MEAM (force field) gives CoFe3MnNi3 in I4mm, #107 a shear modulus (Hill average) of 64.38 GPa, a Young's modulus (Hill average) of 172.6 GPa, a highest zone-centre vibration of the computed cell of 293.5 cm⁻¹, an energy of mixing from Mn2Fe3Ni3 and Co2Fe3Ni3 in the P4mm structure of -12.49 meV/atom, a Poisson's ratio (Hill average) of 0.341 and a longitudinal speed of sound in a polycrystal of 5.682 km/s.
MACE-MPA-0 (machine-learned potential) predicts that Ga2In3PSb4 in R3m, #160 has a shear modulus (Hill average) of 20.38 GPa, a Young's modulus (Hill average) of 53.14 GPa, an elastic constant C11 of 78.49 GPa, an elastic constant C12 of 32.69 GPa, an elastic constant C13 of 24.55 GPa and an elastic constant C33 of 85.12 GPa.
GFN1-xTB (tight binding) predicts that AlGa6N7 in R3m, #160 has a shear modulus (Hill average) of 54.09 GPa, a Young's modulus (Hill average) of 136.9 GPa, an elastic constant C11 of 179.1 GPa, an elastic constant C12 of 61.80 GPa, an elastic constant C13 of 51.49 GPa and an elastic constant C33 of 189.9 GPa.
PET-OMAD-S (machine-learned potential) gives wurtzite-derived N3PZn2 a shear modulus (Hill average) of 92.93 GPa, a Young's modulus (Hill average) of 238.7 GPa, a Poisson's ratio (Hill average) of 0.284, a longitudinal speed of sound in a polycrystal of 7.546 km/s, a transverse speed of sound in a polycrystal of 4.142 km/s and an elastic Debye temperature of 629.6 K.